First-principles data

low-density a-InGaZnO₄ model with ρ = 4.75 g·cm⁻³, O atom (bonded to 3 Ga at 1.88 to 2.04 Å), pristine, quenched model 7 by r2SCAN with semicore states (remark: such values missed their lab check; a learned potential made the glass) => ¹⁷O QCC (C_Q) 5.73 MHz